Simulation summary

Task: estimate the ωB97M-V//r2SCAN+rVV10 result for the reaction Al* + NbF5(g) → [1 Nb in Al's place, with 2 F adsorbed]* + AlF3(g) at a top Al atom (originally bonded to 3 O) on bare alpha-Al2O3(0001) (surface area of 1.37 nm² per cell) (remark: not checked against measurements).
Answer: conversion energy ΔE_conv -1.82 eV

Q: What does rev-vdW-DF2//r2SCAN+rVV10 give for the reaction Hf* + GeCl4(g) → [1 Ge in Hf's place]* + HfCl4(g) at a top Hf atom (originally bonded to 6 O) on unmodified (-111) face of monoclinic-phase HfO2 (surface area of 1.31 nm² per cell) (remark: not checked against measurements)?
A: The conversion energy ΔE_conv is 2.34 eV.